Relaxed structures from a DFT study of the reaction N-H* + N-Si(NH2)3* → (N)2Si(NH2)2* + NH3 (condensation; following N-H* + SiCl4 → N-SiCl3* + HCl and then N-SiCl3* + NH3 → N-SiCl2(NH2)* + HCl and then N-SiCl2(NH2)* + NH3 → N-SiCl(NH2)2* + HCl and then N-SiCl(NH2)2* + NH3 → N-Si(NH2)3* + HCl; the grafted Si is bonded to one NH of the surface) on β-Si3N4(0001) with 6.0 NH2 and 6.0 NH per nm²

They can include metastable forms, forms that only their symmetry keeps from distorting, and reference structures, such as a clean host or a free molecule. Many lattices were held, and may come from another functional. Learned potentials proposed many of the starting structures, and made any amorphous part.

A slab (1 Cl, 48 H, 71 N and 46 Si atoms), relaxed in r2SCAN+rVV10 with the first 60 atoms held:
166
Lattice="13.1581 0 0 -6.5791 11.3953 0 0 0 25" pbc="T T F"
H 10.907 0.976 6
H 6.859 1.361 6
H 1.971 1.461 6
H 4.328 4.775 6
H 0.28 5.159 6
H 8.55 5.26 6
H -2.251 8.573 6
H 6.859 8.958 6
H 1.971 9.058 6
H 4.546 1.866 6.36
H -0.657 2.727 6.36
H 9.268 3.005 6.359
H -2.033 5.664 6.36
H 5.922 6.525 6.36
H 2.69 6.803 6.359
H 4.546 9.463 6.36
H -0.657 10.323 6.36
H -3.89 10.602 6.359
N 8.772 0 7.197
Si 10.487 0.212 7.197
Si 7.731 1.378 7.197
Si 1.52 2.207 7.197
N -0.203 2.392 7.197
N 4.609 2.426 7.197
N 8.752 2.779 7.197
N 2.193 3.798 7.197
Si 3.908 4.011 7.197
Si 1.152 5.177 7.197
Si 8.099 6.006 7.197
N -1.97 6.225 7.197
N 6.376 6.19 7.197
N 2.173 6.577 7.197
N -4.386 7.597 7.197
Si -2.672 7.809 7.197
Si 7.731 8.975 7.197
Si 1.52 9.804 7.197
N -0.203 9.989 7.197
N 4.609 10.023 7.197
N -4.406 10.375 7.197
N 4.386 0 8.649
N 10.985 1.02 8.649
N 1.97 1.372 8.649
N 6.782 1.406 8.649
Si 5.059 1.591 8.649
Si -1.152 2.42 8.649
Si 9.251 3.586 8.649
N -2.193 3.798 8.649
N 4.406 4.818 8.649
N 0.203 5.205 8.649
N 8.549 5.171 8.649
Si -1.52 5.39 8.649
Si 5.427 6.218 8.649
Si 2.672 7.384 8.649
N 4.386 7.597 8.649
N -2.173 8.617 8.649
N 1.97 8.969 8.649
N 6.782 9.003 8.649
Si 5.059 9.188 8.649
Si -1.152 10.017 8.649
Si -3.908 11.183 8.649
N 8.773 -0.001 10.134
Si 10.493 0.201 10.104
Si 7.739 1.39 10.103
Si 1.504 2.208 10.102
N -0.221 2.391 10.095
N 4.621 2.415 10.094
N 8.76 2.793 10.095
N 2.194 3.799 10.132
Si 3.915 3.998 10.102
Si 1.159 5.189 10.102
Si 8.085 6.003 10.104
N -1.962 6.211 10.094
N 6.36 6.189 10.096
N 2.181 6.591 10.094
N -4.386 7.594 10.133
Si -2.664 7.796 10.102
Si 7.74 8.985 10.1
Si 1.506 9.803 10.106
N -0.218 9.988 10.09
N 4.618 10.01 10.095
N -4.401 10.388 10.091
Si 5.077 9.181 11.55
Si -1.168 10.01 11.545
Si -3.909 11.203 11.547
N 4.385 0.004 11.629
N 10.992 0.997 11.561
N 1.946 1.374 11.555
N 6.8 1.421 11.559
Si 5.081 1.586 11.553
Si -1.164 2.407 11.558
Si 9.245 3.598 11.56
N 10.963 3.797 11.646
N 4.415 4.798 11.56
N 0.214 5.215 11.555
N 8.525 5.172 11.562
Si -1.506 5.383 11.555
Si 5.415 6.205 11.556
Si 2.666 7.403 11.553
N 4.386 7.596 11.648
N -2.169 8.6 11.554
N 1.946 8.974 11.566
N 6.798 9.015 11.557
N -0.157 2.429 12.938
N 4.56 2.442 12.935
N 8.764 2.711 12.94
N -2.022 6.249 12.933
N 6.421 6.224 12.94
N 2.189 6.496 12.92
N -0.168 10.041 12.918
N 4.566 10.045 12.93
N -4.385 10.322 12.928
Si 10.482 0.225 13.03
Si 7.728 1.353 13.026
Si 1.535 2.203 13.021
Si 3.897 4.013 13.016
Si 1.143 5.147 13.017
Si 8.118 6.009 13.026
Si -2.676 7.825 13.021
Si 7.739 8.968 13.009
Si 1.518 9.814 13.035
N 2.196 3.79 13.183
N -4.386 7.599 13.189
N 2.2 11.384 13.197
H 4.135 1.807 13.613
H 9.52 2.663 13.625
H -0.49 3.112 13.621
H -2.434 5.617 13.621
H 2.927 6.482 13.623
H 6.058 6.866 13.641
H -3.622 10.269 13.605
H -0.521 10.688 13.623
H 4.275 9.4 13.658
H 1.413 7.945 14.222
N 10.935 1.107 14.439
N 6.72 1.294 14.426
N 2.099 1.368 14.424
N 0.146 5.101 14.423
N 8.675 5.172 14.426
N -2.228 8.723 14.426
N 1.808 8.865 14.44
N 6.757 8.994 14.448
H 1.811 0.406 14.54
H 11.912 1.359 14.513
H 6.044 2.037 14.544
N 4.368 4.879 14.451
H -0.527 5.849 14.525
H 8.39 4.211 14.553
H 5.369 5.005 14.555
H -1.245 8.921 14.563
H 6.232 9.857 14.556
H 10.613 0.636 15.28
H 7.21 1.097 15.289
H 2.004 1.89 15.286
H 3.983 4.448 15.286
H 0.663 4.979 15.286
H 8.637 5.694 15.291
H 5.029 8.254 15.348
H -2.646 8.384 15.283
H 7.32 8.836 15.278
H 4.176 6.859 15.603
N 4.213 7.853 15.809
Si 2.735 8.69 15.851
N 3.049 10.24 16.498
H 2.27 10.882 16.539
Cl 1.552 7.453 17.06
H 3.578 10.28 17.359

A slab (1 Cl, 48 H, 71 N and 46 Si atoms), relaxed in r2SCAN+rVV10 with the first 60 atoms held:
166
Lattice="13.1581 0 0 -6.5791 11.3953 0 0 0 25" pbc="T T F"
H 10.907 0.976 6
H 6.859 1.361 6
H 1.971 1.461 6
H 4.328 4.775 6
H 0.28 5.159 6
H 8.55 5.26 6
H -2.251 8.573 6
H 6.859 8.958 6
H 1.971 9.058 6
H 4.546 1.866 6.36
H -0.657 2.727 6.36
H 9.268 3.005 6.359
H -2.033 5.664 6.36
H 5.922 6.525 6.36
H 2.69 6.803 6.359
H 4.546 9.463 6.36
H -0.657 10.323 6.36
H -3.89 10.602 6.359
N 8.772 0 7.197
Si 10.487 0.212 7.197
Si 7.731 1.378 7.197
Si 1.52 2.207 7.197
N -0.203 2.392 7.197
N 4.609 2.426 7.197
N 8.752 2.779 7.197
N 2.193 3.798 7.197
Si 3.908 4.011 7.197
Si 1.152 5.177 7.197
Si 8.099 6.006 7.197
N -1.97 6.225 7.197
N 6.376 6.19 7.197
N 2.173 6.577 7.197
N -4.386 7.597 7.197
Si -2.672 7.809 7.197
Si 7.731 8.975 7.197
Si 1.52 9.804 7.197
N -0.203 9.989 7.197
N 4.609 10.023 7.197
N -4.406 10.375 7.197
N 4.386 0 8.649
N 10.985 1.02 8.649
N 1.97 1.372 8.649
N 6.782 1.406 8.649
Si 5.059 1.591 8.649
Si -1.152 2.42 8.649
Si 9.251 3.586 8.649
N -2.193 3.798 8.649
N 4.406 4.818 8.649
N 0.203 5.205 8.649
N 8.549 5.171 8.649
Si -1.52 5.39 8.649
Si 5.427 6.218 8.649
Si 2.672 7.384 8.649
N 4.386 7.597 8.649
N -2.173 8.617 8.649
N 1.97 8.969 8.649
N 6.782 9.003 8.649
Si 5.059 9.188 8.649
Si -1.152 10.017 8.649
Si -3.908 11.183 8.649
Si 10.494 0.201 10.105
Si 7.738 1.386 10.102
Si 1.503 2.208 10.103
N -0.222 2.39 10.097
N 4.619 2.414 10.095
N 8.76 2.79 10.093
N 2.192 3.798 10.131
Si 3.914 3.998 10.102
Si 1.16 5.189 10.101
Si 8.086 6.009 10.1
N -1.962 6.211 10.094
N 6.361 6.19 10.094
N 2.182 6.59 10.093
N -4.384 7.598 10.13
Si -2.664 7.798 10.102
Si 7.74 8.988 10.101
Si 1.505 9.802 10.104
N -0.219 9.99 10.092
N 4.619 10.01 10.095
N -4.4 10.39 10.094
N 2.194 11.392 10.133
Si 9.245 3.604 11.548
Si -1.168 10.013 11.548
N 4.383 0.006 11.639
N 10.989 0.998 11.564
N 1.946 1.376 11.557
N 6.799 1.418 11.556
Si 5.081 1.59 11.557
Si -1.165 2.404 11.561
N 4.413 4.798 11.555
N 0.216 5.22 11.556
N 8.535 5.179 11.553
Si -1.504 5.384 11.554
Si 5.417 6.203 11.554
Si 2.671 7.4 11.553
N 4.389 7.596 11.645
N -2.166 8.601 11.554
N 1.943 8.968 11.563
N 6.799 9.013 11.556
Si 5.08 9.182 11.552
Si -3.913 11.202 11.554
N 10.964 3.797 11.651
N -0.159 2.431 12.947
N 4.576 2.455 12.941
N 8.737 2.73 12.927
N -2.02 6.25 12.933
N 6.426 6.22 12.934
N 2.198 6.507 12.934
N -0.166 10.042 12.925
N 4.571 10.051 12.93
N -4.398 10.321 12.935
Si 10.473 0.219 13.032
Si 7.717 1.359 13.029
Si 1.539 2.208 13.023
Si 3.903 4.021 13.021
Si 1.148 5.156 13.016
Si 8.119 6.009 13.016
Si -2.677 7.825 13.017
Si 7.73 8.961 13.018
Si 1.522 9.812 13.026
N 2.197 3.796 13.179
N -4.381 7.597 13.186
N 2.192 11.393 13.185
H 4.177 1.822 13.635
H -0.469 3.15 13.604
H -2.424 5.616 13.623
H 2.986 6.403 13.581
H 6.08 6.889 13.622
H -3.642 10.282 13.621
H -0.513 10.716 13.608
H 9.434 2.812 13.659
H 4.267 9.424 13.67
H 1.815 7.898 14.229
N 6.755 1.291 14.448
N 2.104 1.374 14.425
N 4.331 4.94 14.416
N 0.145 5.101 14.422
N 8.662 5.17 14.432
N -2.216 8.719 14.424
N 1.931 8.896 14.421
N 6.732 8.907 14.433
N 10.976 0.958 14.507
H 11.866 1.44 14.516
H -0.51 5.866 14.527
H -1.224 8.896 14.53
H 1.786 0.424 14.558
H 8.252 4.262 14.606
H 5.304 5.153 14.581
H 6.119 9.698 14.582
H 6.101 2.028 14.661
H 10.292 1.411 15.094
H 7.2 0.882 15.263
H 2.031 1.909 15.282
H 3.838 4.719 15.27
H 0.671 4.975 15.279
H 8.635 5.738 15.27
H -2.616 8.365 15.284
H 7.253 8.696 15.276
H 4.235 10.697 15.912
Si 2.351 9.285 16.016
N 3.905 9.861 16.395
H 0.269 10.317 16.445
H 4.644 9.181 16.496
N 1.256 10.459 16.611
Cl 2.256 7.444 17.011
H 1.41 10.809 17.547

A slab (50 H, 72 N and 46 Si atoms), relaxed in r2SCAN+rVV10 with the first 60 atoms held:
168
Lattice="13.1581 0 0 -6.5791 11.3953 0 0 0 25" pbc="T T F"
H 10.907 0.976 6
H 6.859 1.361 6
H 1.971 1.461 6
H 4.328 4.775 6
H 0.28 5.159 6
H 8.55 5.26 6
H -2.251 8.573 6
H 6.859 8.958 6
H 1.971 9.058 6
H 4.546 1.866 6.36
H -0.657 2.727 6.36
H 9.268 3.005 6.359
H -2.033 5.664 6.36
H 5.922 6.525 6.36
H 2.69 6.803 6.359
H 4.546 9.463 6.36
H -0.657 10.323 6.36
H -3.89 10.602 6.359
N 8.772 0 7.197
Si 10.487 0.212 7.197
Si 7.731 1.378 7.197
Si 1.52 2.207 7.197
N -0.203 2.392 7.197
N 4.609 2.426 7.197
N 8.752 2.779 7.197
N 2.193 3.798 7.197
Si 3.908 4.011 7.197
Si 1.152 5.177 7.197
Si 8.099 6.006 7.197
N -1.97 6.225 7.197
N 6.376 6.19 7.197
N 2.173 6.577 7.197
N -4.386 7.597 7.197
Si -2.672 7.809 7.197
Si 7.731 8.975 7.197
Si 1.52 9.804 7.197
N -0.203 9.989 7.197
N 4.609 10.023 7.197
N -4.406 10.375 7.197
N 4.386 0 8.649
N 10.985 1.02 8.649
N 1.97 1.372 8.649
N 6.782 1.406 8.649
Si 5.059 1.591 8.649
Si -1.152 2.42 8.649
Si 9.251 3.586 8.649
N -2.193 3.798 8.649
N 4.406 4.818 8.649
N 0.203 5.205 8.649
N 8.549 5.171 8.649
Si -1.52 5.39 8.649
Si 5.427 6.218 8.649
Si 2.672 7.384 8.649
N 4.386 7.597 8.649
N -2.173 8.617 8.649
N 1.97 8.969 8.649
N 6.782 9.003 8.649
Si 5.059 9.188 8.649
Si -1.152 10.017 8.649
Si -3.908 11.183 8.649
Si 10.493 0.2 10.103
Si 7.738 1.386 10.103
Si 1.504 2.207 10.102
N -0.221 2.392 10.096
N 4.618 2.413 10.095
N 8.759 2.79 10.093
N 2.193 3.798 10.133
Si 3.914 3.997 10.101
Si 1.16 5.189 10.101
Si 8.086 6.01 10.099
N -1.961 6.212 10.095
N 6.361 6.189 10.093
N 2.183 6.59 10.094
N -4.385 7.599 10.13
Si -2.664 7.799 10.101
Si 7.738 8.988 10.103
Si 1.505 9.801 10.106
N -0.219 9.989 10.092
N 4.619 10.01 10.096
N -4.4 10.39 10.095
N 2.194 11.392 10.131
Si 9.243 3.605 11.547
N 4.383 0.003 11.643
N 10.989 1.001 11.558
N 1.946 1.374 11.557
N 6.798 1.419 11.556
Si 5.08 1.587 11.556
Si -1.166 2.405 11.558
N 4.413 4.799 11.556
N 0.216 5.22 11.556
N 8.537 5.181 11.551
Si -1.505 5.385 11.555
Si 5.418 6.205 11.554
Si 2.672 7.403 11.553
N 4.39 7.597 11.646
N -2.166 8.601 11.555
N 1.944 8.969 11.563
N 6.799 9.013 11.558
Si 5.079 9.185 11.557
Si -1.165 10.011 11.551
Si -3.914 11.198 11.556
N 10.963 3.798 11.651
N -0.159 2.433 12.942
N 4.571 2.45 12.94
N 8.73 2.737 12.926
N 6.422 6.214 12.937
N -2.018 6.25 12.937
N 2.203 6.502 12.933
N -0.162 10.037 12.928
N 4.571 10.055 12.934
N -4.405 10.322 12.939
Si 10.471 0.223 13.026
Si 7.716 1.361 13.03
Si 1.537 2.204 13.02
Si 3.902 4.017 13.016
Si 1.151 5.154 13.013
Si 8.117 6.009 13.013
Si -2.68 7.825 13.016
Si 7.722 8.961 13.027
Si 1.531 9.812 13.032
N 8.771 0.003 13.176
N 2.197 3.792 13.183
N -4.383 7.597 13.185
H 4.168 1.816 13.63
H -0.471 3.152 13.598
H -2.431 5.616 13.621
H 2.987 6.402 13.582
H 6.092 6.91 13.609
H -3.653 10.287 13.628
H -0.507 10.718 13.606
H 9.428 2.817 13.658
H 4.249 9.431 13.671
H 1.867 7.917 14.238
N 2.092 1.37 14.428
N 4.335 4.927 14.426
N 0.146 5.098 14.421
N 8.662 5.171 14.431
N -2.215 8.722 14.421
N 1.972 8.916 14.422
N 6.731 8.862 14.432
N 10.972 0.98 14.492
N 6.763 1.292 14.451
H 11.869 1.449 14.497
H 5.316 5.147 14.543
H -0.508 5.862 14.535
H -1.223 8.906 14.515
H 1.761 0.422 14.556
H 8.25 4.262 14.602
H 6.035 9.561 14.649
H 6.086 2.004 14.673
H 10.29 1.453 15.067
H 7.148 0.801 15.252
H 1.997 1.906 15.282
H 3.935 4.563 15.282
H 0.666 4.935 15.275
H 8.622 5.741 15.267
H -2.613 8.378 15.285
H 7.195 8.537 15.269
H 4.157 10.751 15.796
Si 2.292 9.271 16.063
N 3.86 9.913 16.294
H 0.092 10.143 16.346
N 1.051 10.365 16.582
H 2.994 7.14 16.83
N 2.296 7.844 17.034
H 4.254 9.878 17.223
H 1.415 7.404 17.253
H 1.094 10.722 17.527

A slab (50 H, 72 N and 46 Si atoms), relaxed in r2SCAN+rVV10 with the first 60 atoms held:
168
Lattice="13.1581 0 0 -6.5791 11.3953 0 0 0 25" pbc="T T F"
H 10.907 0.976 6
H 6.859 1.361 6
H 1.971 1.461 6
H 4.328 4.775 6
H 0.28 5.159 6
H 8.55 5.26 6
H -2.251 8.573 6
H 6.859 8.958 6
H 1.971 9.058 6
H 4.546 1.866 6.36
H -0.657 2.727 6.36
H 9.268 3.005 6.359
H -2.033 5.664 6.36
H 5.922 6.525 6.36
H 2.69 6.803 6.359
H 4.546 9.463 6.36
H -0.657 10.323 6.36
H -3.89 10.602 6.359
N 8.772 0 7.197
Si 10.487 0.212 7.197
Si 7.731 1.378 7.197
Si 1.52 2.207 7.197
N -0.203 2.392 7.197
N 4.609 2.426 7.197
N 8.752 2.779 7.197
N 2.193 3.798 7.197
Si 3.908 4.011 7.197
Si 1.152 5.177 7.197
Si 8.099 6.006 7.197
N -1.97 6.225 7.197
N 6.376 6.19 7.197
N 2.173 6.577 7.197
N -4.386 7.597 7.197
Si -2.672 7.809 7.197
Si 7.731 8.975 7.197
Si 1.52 9.804 7.197
N -0.203 9.989 7.197
N 4.609 10.023 7.197
N -4.406 10.375 7.197
N 4.386 0 8.649
N 10.985 1.02 8.649
N 1.97 1.372 8.649
N 6.782 1.406 8.649
Si 5.059 1.591 8.649
Si -1.152 2.42 8.649
Si 9.251 3.586 8.649
N -2.193 3.798 8.649
N 4.406 4.818 8.649
N 0.203 5.205 8.649
N 8.549 5.171 8.649
Si -1.52 5.39 8.649
Si 5.427 6.218 8.649
Si 2.672 7.384 8.649
N 4.386 7.597 8.649
N -2.173 8.617 8.649
N 1.97 8.969 8.649
N 6.782 9.003 8.649
Si 5.059 9.188 8.649
Si -1.152 10.017 8.649
Si -3.908 11.183 8.649
Si 10.493 0.2 10.104
Si 7.738 1.386 10.103
Si 1.504 2.207 10.103
N -0.221 2.392 10.096
N 4.619 2.414 10.096
N 8.759 2.79 10.093
N 2.193 3.798 10.133
Si 3.915 3.998 10.102
Si 1.16 5.188 10.101
Si 8.086 6.009 10.1
N -1.962 6.211 10.095
N 6.361 6.19 10.095
N 2.182 6.59 10.093
N -4.385 7.598 10.131
Si -2.664 7.798 10.102
Si 7.739 8.987 10.101
Si 1.506 9.802 10.105
N -0.219 9.989 10.092
N 4.62 10.01 10.095
N -4.4 10.39 10.094
N 2.194 11.393 10.13
Si 9.242 3.603 11.549
N 4.385 0.004 11.641
N 10.99 1 11.56
N 1.946 1.373 11.557
N 6.799 1.417 11.557
Si 5.082 1.588 11.558
Si -1.166 2.405 11.559
N 4.413 4.8 11.558
N 0.215 5.216 11.554
N 8.533 5.178 11.554
Si -1.506 5.384 11.554
Si 5.417 6.206 11.555
Si 2.669 7.403 11.552
N 4.388 7.597 11.648
N -2.167 8.601 11.554
N 1.946 8.97 11.561
N 6.798 9.013 11.556
Si 5.078 9.185 11.555
Si -1.164 10.01 11.551
Si -3.91 11.199 11.554
N 10.962 3.797 11.651
N -0.16 2.431 12.944
N 4.575 2.452 12.943
N 8.732 2.731 12.928
N -2.017 6.25 12.935
N 6.422 6.22 12.939
N 2.195 6.5 12.928
N -0.162 10.032 12.928
N 4.575 10.056 12.934
N -4.396 10.319 12.935
Si 10.473 0.224 13.029
Si 7.718 1.355 13.03
Si 1.536 2.202 13.021
Si 3.9 4.017 13.017
Si 1.148 5.151 13.012
Si 8.117 6.008 13.017
Si -2.677 7.825 13.017
Si 7.73 8.96 13.016
Si 1.53 9.808 13.033
N 2.195 3.79 13.182
N -4.382 7.595 13.184
N 2.195 11.392 13.175
H 4.172 1.818 13.633
H -0.469 3.154 13.597
H -2.423 5.617 13.624
H 2.973 6.417 13.586
H 6.085 6.903 13.619
H -3.638 10.274 13.618
H -0.509 10.699 13.617
H 9.443 2.793 13.65
H 4.242 9.431 13.665
H 1.747 7.918 14.255
N 2.098 1.367 14.426
N 4.33 4.929 14.43
N 0.144 5.096 14.42
N 8.664 5.171 14.431
N -2.225 8.719 14.426
N 1.954 8.903 14.422
N 6.732 8.906 14.432
H 1.783 0.413 14.545
N 10.96 0.994 14.491
N 6.766 1.275 14.452
H 11.841 1.489 14.518
H 5.314 5.138 14.545
H -0.503 5.865 14.543
H -1.235 8.899 14.546
H 8.269 4.254 14.598
H 6.107 9.691 14.566
H 6.102 1.997 14.684
H 10.263 1.395 15.102
H 7.194 0.823 15.254
H 1.995 1.895 15.284
H 3.941 4.542 15.282
H 0.653 4.921 15.277
H 8.627 5.734 15.272
H -2.635 8.362 15.281
H 7.259 8.719 15.276
H 4.233 10.741 15.894
Si 2.372 9.256 16.044
H 2.567 6.914 16.327
H 4.689 9.218 16.38
N 3.934 9.89 16.367
H 0.326 10.308 16.615
N 1.321 10.486 16.647
N 2.209 7.72 16.824
H 1.568 10.905 17.533
H 2.47 7.654 17.798

A slab (50 H, 72 N and 46 Si atoms), relaxed in r2SCAN+rVV10 with the first 60 atoms held:
168
Lattice="13.1581 0 0 -6.5791 11.3953 0 0 0 25" pbc="T T F"
H 10.907 0.976 6
H 6.859 1.361 6
H 1.971 1.461 6
H 4.328 4.775 6
H 0.28 5.159 6
H 8.55 5.26 6
H -2.251 8.573 6
H 6.859 8.958 6
H 1.971 9.058 6
H 4.546 1.866 6.36
H -0.657 2.727 6.36
H 9.268 3.005 6.359
H -2.033 5.664 6.36
H 5.922 6.525 6.36
H 2.69 6.803 6.359
H 4.546 9.463 6.36
H -0.657 10.323 6.36
H -3.89 10.602 6.359
N 8.772 0 7.197
Si 10.487 0.212 7.197
Si 7.731 1.378 7.197
Si 1.52 2.207 7.197
N -0.203 2.392 7.197
N 4.609 2.426 7.197
N 8.752 2.779 7.197
N 2.193 3.798 7.197
Si 3.908 4.011 7.197
Si 1.152 5.177 7.197
Si 8.099 6.006 7.197
N -1.97 6.225 7.197
N 6.376 6.19 7.197
N 2.173 6.577 7.197
N -4.386 7.597 7.197
Si -2.672 7.809 7.197
Si 7.731 8.975 7.197
Si 1.52 9.804 7.197
N -0.203 9.989 7.197
N 4.609 10.023 7.197
N -4.406 10.375 7.197
N 4.386 0 8.649
N 10.985 1.02 8.649
N 1.97 1.372 8.649
N 6.782 1.406 8.649
Si 5.059 1.591 8.649
Si -1.152 2.42 8.649
Si 9.251 3.586 8.649
N -2.193 3.798 8.649
N 4.406 4.818 8.649
N 0.203 5.205 8.649
N 8.549 5.171 8.649
Si -1.52 5.39 8.649
Si 5.427 6.218 8.649
Si 2.672 7.384 8.649
N 4.386 7.597 8.649
N -2.173 8.617 8.649
N 1.97 8.969 8.649
N 6.782 9.003 8.649
Si 5.059 9.188 8.649
Si -1.152 10.017 8.649
Si -3.908 11.183 8.649
Si 10.492 0.2 10.103
Si 7.739 1.388 10.101
Si 1.504 2.208 10.102
N -0.22 2.39 10.096
N 4.616 2.414 10.093
N 8.761 2.79 10.092
N 2.193 3.799 10.132
Si 3.914 3.998 10.102
Si 1.16 5.189 10.101
Si 8.086 6.007 10.101
N -1.961 6.211 10.095
N 6.361 6.19 10.095
N 2.182 6.59 10.094
N -4.385 7.597 10.132
Si -2.663 7.797 10.102
Si 7.739 8.987 10.1
Si 1.505 9.802 10.106
N -0.219 9.99 10.092
N 4.618 10.009 10.096
N -4.4 10.39 10.094
N 2.193 11.392 10.13
Si -1.167 10.013 11.55
N 4.382 0.005 11.637
N 10.991 0.998 11.559
N 1.948 1.376 11.557
N 6.794 1.422 11.552
Si 5.077 1.589 11.554
Si -1.163 2.403 11.56
Si 9.247 3.6 11.552
N -2.192 3.795 11.647
N 4.413 4.798 11.556
N 0.216 5.218 11.556
N 8.535 5.175 11.554
Si -1.504 5.382 11.555
Si 5.417 6.204 11.556
Si 2.669 7.402 11.554
N 4.388 7.597 11.65
N -2.165 8.6 11.555
N 1.941 8.969 11.566
N 6.798 9.014 11.556
Si 5.078 9.184 11.556
Si -3.913 11.201 11.553
N -0.16 2.412 12.944
N 4.572 2.452 12.939
N 8.752 2.726 12.932
N -2.014 6.247 12.937
N 6.429 6.222 12.934
N 2.197 6.503 12.934
N -0.169 10.045 12.928
N 4.571 10.054 12.938
N -4.396 10.32 12.935
Si 10.471 0.226 13.024
Si 7.722 1.363 13.015
Si 1.536 2.204 13.022
Si 3.901 4.019 13.02
Si 1.147 5.152 13.015
Si 8.122 6.006 13.017
Si -2.673 7.822 13.018
Si 7.735 8.957 13.012
Si 1.52 9.815 13.033
N 8.77 -0.001 13.167
N 2.195 3.793 13.184
N -4.378 7.595 13.184
H 4.167 1.818 13.63
H 9.511 2.68 13.613
H -0.5 3.089 13.628
H -2.441 5.615 13.616
H 2.983 6.403 13.583
H 6.085 6.892 13.622
H -3.634 10.273 13.613
H -0.512 10.72 13.612
H 4.222 9.422 13.656
H 1.822 7.909 14.21
N 10.879 1.111 14.444
N 6.746 1.3 14.439
N 2.104 1.371 14.425
N 4.338 4.938 14.413
N 0.147 5.097 14.424
N 8.68 5.171 14.424
N -2.221 8.721 14.424
N 1.93 8.904 14.427
N 6.737 8.908 14.431
H -0.529 5.839 14.541
H -1.236 8.925 14.537
H 6.105 9.692 14.537
H 1.798 0.417 14.557
H 6.106 2.067 14.595
H 8.367 4.218 14.55
H 5.314 5.144 14.57
H 11.834 1.361 14.654
H 10.305 0.941 15.259
H 7.3 1.091 15.264
H 2.049 1.904 15.283
H 3.85 4.717 15.27
H 0.653 4.911 15.281
H 8.606 5.703 15.282
H -2.629 8.378 15.284
H 7.273 8.762 15.279
Si 2.434 9.177 16.033
H 4.48 10.358 16.149
H 4.745 8.726 16.198
N 4.086 9.464 16.409
H 0.679 10.711 16.379
H 1.239 7.204 16.621
N 1.67 10.633 16.574
N 2.117 7.668 16.806
H 1.846 10.912 17.53
H 2.389 7.543 17.769
